At the rev-vdW-DF2//r2SCAN+rVV10 level, the reaction O-SiMe2(NMe2)* + H2O → O-SiMe2(OH)* + HNMe2 (co-reactant's ligand exchange; following O-H* + SiMe2(NMe2)2 → O-SiMe2(NMe2)* + HNMe2; the grafted Si is bonded to one O of the surface) on α-cristobalite SiO2(101) with 4.9 single silanols per nm² (1.63 nm² cell) (remark: not checked against measurements) shows an adsorption energy before reaction (negative if bound) of -0.69 eV, a reaction energy (from the separated reactants to the separated products) of -0.11 eV, a reaction energy (from the separated reactants to the separated products, at the best site found) of -0.39 eV, a reaction energy (from the separated reactants to the adsorbed products, before desorption) of -0.34 eV and a desorption energy of the gaseous product of 0.23 eV.
According to HSE06-D3(BJ)//r2SCAN+rVV10, the reaction Cu* + CNCH3(g) → Cu(CNCH3)* at a top Cu atom (originally bonded to 3 Cl) on CuCl (110) (1.60 nm² cell) (remark: not checked against measurements; the whole slab distorted, so it may not be the real surface) has a reaction energy of the ligand's uptake of -1.32 eV.
At the transition-state theory on rev-vdW-DF2//r2SCAN+rVV10 level, the reaction Mo(MeCp)(CO)2(NO) → Mo(MeCp)(CO)(NO)* + CO (Mo(MeCp)(CO)2(NO) = dicarbonyl(methylcyclopentadienyl)(nitrosyl)molybdenum) on amorphous TiO₂ film surface with an areal OH density of 4.1/nm² (1.46 nm² cell, gas at 10 Pa) (remark: this method missed its lab check on sticking probabilities; one patch of a glass that a learned potential made; with estimated vibrations) shows a log10 of the rate constant of the reaction from the adsorbed state in s⁻¹ (250 °C) of -1.3.
According to rev-vdW-DF2//r2SCAN+rVV10, the reaction MoOCl4 → MoOCl3* + Cl* on amorphous Al₂O₃ film surface with an areal OH density of 7.2/nm² (1.11 nm² cell) (remark: not checked against measurements; one patch of a glass that a learned potential made; the slab has a lower form) has a reaction energy (from the separated reactants to the adsorbed products) of -1.05 eV.
According to RPBE//rev-vdW-DF2, ZnF₂* → ZnF* + F* on W(110) (remark: an adsorbate has partly split; no saddle, as the path falls straight to the products) has an energy of the proposed path's top above the adsorbed reactant of 0.16 eV.
According to RPBE + transition-state theory with a kT/h prefactor, oxygen vacancy near the a-HfO₂/a-InGa₃Zn₂O₈ interface (0.2 Å into the amorphous HfO2 from interface 1, total charge 0, reaction: the O vacancy + H2 → 2 H on its cations) (remark: one path at one site in one model; the products have a lower arrangement; not checked against measurements) has a log10 of the zero-point-corrected reverse rate per second (at 125 °C) of 6.0 and a log10 of the zero-point-corrected reverse rate per second (at 400 °C) of 9.1.
At the rev-vdW-DF2//r2SCAN+rVV10 level, the reaction AlH* + F* + H2(g) → AlH2* + HF(g) at a top Al atom (originally bonded to 5 F) on amorphous AlF3 (1.39 nm² cell) (remark: not checked against measurements; a state may be metastable; one site of one small amorphous model) shows a reaction energy of the ligand's uptake of 2.08 eV.
At the r2SCAN-D4//ωB97X-D3(BJ) level, dissociative ionization of gaseous Ni(C₂H₄)(CO) to Ni(CO)⁺ + C₂H₄ + 2e⁻ by electron impact (remark: not checked against measurements) shows a thermochemical threshold energy at 0 K of 10.05 eV.
According to PBE0-D3(BJ)//ωB97X-D3(BJ), gaseous CrF5 (name: chromium pentafluoride) (remark: not checked against measurements; a ground state's spin is unsure) has an adiabatic ionization energy (the cation is in loosely held pieces) of 13.03 eV.
According to scalar-relativistic r2SCAN, a pair of neutral Ca and Cs atoms in vacuum (lowest electronic state found) has a highest occupied orbital energy (0.6 Å apart) of -3.16 eV, a highest occupied orbital energy (0.7 Å apart) of -2.74 eV, a highest occupied orbital energy (0.8 Å apart) of -2.87 eV, a highest occupied orbital energy (0.9 Å apart) of -2.99 eV, a highest occupied orbital energy (1 Å apart) of -3.32 eV and a highest occupied orbital energy (1.1 Å apart) of -3.70 eV.
At the ωB97X-D3(BJ) level, gaseous CF3CN⁺ (doublet, cation of: trifluoroacetonitrile) shows a shortest C-F bond length of 1.297 Å, a longest C-F bond length of 1.313 Å, a C-C distance of 1.590 Å and a C-N bond length of 1.209 Å.
At the RPBE level, the bcc Ta(110)/fcc Rh(111) interface (listed from the bottom up, matched at 9:11 surface cells, strained by up to 0.3%, each crystal's close-packed rows turned from the last one's by 5°) (remark: the same calculation in r2SCAN missed its lab check; an idealized interface) shows a work of adhesion (between the lower Ta and the upper Rh) of 4.77 J/m².
According to LDA, rutile-type TiO₂ with 1 Ge substituted for Ti per 8 formula units ((110) film clamped to the lattice of IrO2, space group Cm, the ideal rutile cell's axes a ≤ b, single domain at 0 K and fixed strain) (remark: the same calculation in r2SCAN+rVV10 missed its lab check; for one orientation of the dopants; the cell is polar, so this may be a frozen ferroelectric's response; undoped rutile TiO2 comes out much too soft) has a lowest principal static permittivity of 107, a middle principal static permittivity of 131 and a highest principal static permittivity of 150.
According to DD-PBE0 on HSE06 geometries, the B_Ga–V_Ga pair in wurtzite GaN (space group P6₃mc) (charge -1, spin 1, about C1 symmetry, nucleus: Ga with 4 N at 1.93 to 2.00 Å, 2.0 Å from the atom with the most spin) has a quadrupole coupling eQVzz/h of ⁶⁹Ga of 15.8 MHz and a net spin on the atom (in its Voronoi cell) of -0.004 electrons.
At the r2SCAN with half a core hole level, an O atom (neighbours Ga at 1.91 Å (which has 4 O), Zn at 1.93 Å (4 O), Zn at 1.95 Å (4 O), Zn at 2.00 Å (3 O)) in amorphous In-Ga-Zn oxide (In:Ga:Zn = 1:1:4) (defect-free, quenched sample 1, 1 eV broadening, energy scale calibrated to ZnO's measured peak) (remark: not checked against measurements; a learned potential made the glass) shows a peak cross-section of the O K-edge absorption (1st of 4 peaks) of 1.08 Mb, a peak cross-section of the O K-edge absorption (2nd of 4 peaks) of 1.13 Mb, a peak cross-section of the O K-edge absorption (3rd of 4 peaks) of 1.13 Mb and a peak cross-section of the O K-edge absorption (4th of 4 peaks) of 0.55 Mb.
According to r2SCAN-D4//ωB97X-D3(BJ), e + InH → In+ + H- + e (ion-pair production, gas phase) (remark: not checked against measurements) has a thermochemical threshold energy at 0 K of 7.65 eV.
According to transition-state theory on CCSD(T)//PBE0-D3(BJ) with Lindemann falloff, the gas-phase reaction Al(N(CH3)2)2Cp → AlH(N(CH3)2)Cp + CH3NCH2 (remark: the same calculation in ωB97M-V missed its lab check on main-group rates) has a log10 of the rate constant in s⁻¹ (300 °C, in 100 Pa of N2) of -3.2.
At the optB86b-vdW level, an antiparallel bilayer of SnS2 on H-MoTe2 in AbA AcB stacking (sites lettered from the bottom, anions in capitals, strained to a common lattice) (remark: not checked against measurements; rough, as the gap is nearly or fully closed; sensitive to the choice of valence shells) shows an energy relative to AbA BaC stacking of 92.73 meV per unit cell and an interlayer spacing between the facing atomic planes of 3.876 Å.
At the scalar-relativistic ωB97M-V level, a pair of neutral Cl and Co atoms in vacuum (lowest electronic state found, classical scattering by the repulsive part of the potential, by centre-of-mass energy) (remark: not checked against measurements) shows a momentum-transfer cross section (at 100 eV) of 2.94 Å², a momentum-transfer cross section (at 300 eV) of 1.77 Å², a momentum-transfer cross section (at 1000 eV) of 0.935 Å² and a momentum-transfer cross section (at 3000 eV) of 0.441 Å².
According to HSE06, Y₂Ni₁₂As₇ (space group P-6) (r2SCAN structure) has a mean Fermi velocity of 3.79 ×10⁵ m/s.
At the HSE06 level, interstitial O near the a-Al₂O₃/a-InGa₃Zn₂O₈ interface (1.2 Å into the amorphous Al2O3 from interface 2, bonded to 1 Ga + 1 O + 1 Zn at charge +2, bonded to 2 Al + 1 Zn at charge -2) (remark: one site in one model; its depth differs with its charge; this method missed its lab check) shows an isotropic O-17 hyperfine coupling of the atom with the most spin (charge state +1) of -52.2 MHz.
According to r2SCAN-D4//ωB97X-D3(BJ), gaseous ZrS2 (name: zirconium disulfide) (remark: not checked against measurements) has a vertical ionization energy of 8.23 eV, an adiabatic ionization energy of 7.97 eV, a vertical electron affinity of 2.01 eV, an adiabatic electron affinity of 2.12 eV and an anion vertical detachment energy of 2.18 eV.
At the r²SCAN level, Ge-substituted ZnO (P63mc, Zn-site dopant fraction 2.78%, dopant concentration 1.2×10²¹ cm⁻³) (periodic array of neutral dopants, at the undoped r2SCAN lattice) (remark: not checked against measurements) shows a change from spin-orbit coupling in the Fermi level's depth in the band (undoped host with as many electrons in rigid bands) of 0.000 eV.
According to HSE06 on r2SCAN geometries, an O atom (neighbours Ga at 1.81 Å (which has 3 O), Zn at 1.99 Å (4 O), In at 2.10 Å (6 O); 2.8 Å from the defect) at an O vacancy (charge +1; the missing O was bonded to 2 Ga and 1 Zn; nearest metals Ga at 1.5 Å, Ga at 1.8 Å, Zn at 2.0 Å, In at 3.2 Å and Zn at 3.2 Å) in amorphous indium gallium zinc oxide with an atomic ratio of In:Ga:Zn = 1:1:2 (remark: a learned potential made the glass; the structure isn't a minimum in HSE06; this form is never the stable one in HSE06) has a net s spin on the atom (in its PAW sphere) of 0.003 electrons and a net p spin on the atom (in its PAW sphere) of 0.052 electrons.
At the PBE0-D3(BJ)/SMD//B3LYP-D4 with 12 explicit outer waters level, the reaction [MoO₃F(H₂O)₂]⁻ + HF ⇌ [MoO₂F₂(OH)(H₂O)]⁻ + H₂O in aqueous solution (remark: not checked against measurements, and ωB97M-V/SMD's mean absolute error on binding constants is 1.8 log units) shows a log10 of the equilibrium constant at 25 °C of -0.4.
According to PBE0-D3(BJ)//ωB97X-D3(BJ), the gas-phase dissociative electron attachment e⁻ + GeH(OMe)2 → Ge(OMe)2⁻ + H (remark: not checked against measurements) has a thermochemical threshold energy at 0 K of 0.80 eV.
At the transition-state theory on PBE0-D3(BJ) level, the gas-phase reaction GeCl3(OMe) → GeHCl3 + HCHO (remark: not checked against measurements) shows a log10 of the high-pressure rate constant in s⁻¹ (200 °C) of -18.7, a log10 of the high-pressure rate constant in s⁻¹ (300 °C) of -13.2 and a log10 of the high-pressure rate constant in s⁻¹ (400 °C) of -9.3.
According to r2SCAN+rVV10, one Ag atom on free-standing monolayer GaSe with one Se vacancy in the upper face (where it lands from above) (remark: this method missed its lab check) has a height above the sheet's mid-plane of 2.44 Å.
At the ωB97M-V/SMD//B3LYP-D4 with no outer waters level, aqueous [Sb(NH3)(OH)3] (seesaw, singlet) shows an intrinsic atomic orbital charge on Sb of 1.56 e, an intrinsic atomic orbital charge on the ammonia ligand of 0.19 e, a mean intrinsic atomic orbital charge per hydroxide ligand of -0.58 e and an intrinsic atomic orbital charge on the most positive H of 0.386 e.
According to RPBE, the (321) twin boundary in C11b-structured MoSi₂ (remark: not checked against measurements) has a grain boundary energy of 1.410 J/m².
According to r2SCAN with semicore states, an O atom (bonded to 1 In, 1 Ga and 2 Zn at 1.96 to 2.26 Å) in amorphous indium gallium zinc oxide with an atomic ratio of In:Ga:Zn = 2:2:1 (defect-free, quenched sample 4) (remark: such values missed their lab check; a learned potential made the glass) has a quadrupole coupling C_Q of ¹⁷O of 1.45 MHz.
At the r²SCAN level, ZnO (P63mc) with B on 2.78% of the Zn sites (1.2×10²¹ cm⁻³) (periodic array of neutral dopants, at the undoped r2SCAN lattice, no spin-orbit coupling) (remark: the same calculation in HSE06 missed its lab check) shows a computed change in the band gap on doping (between the host-like band edges) of -0.049 eV.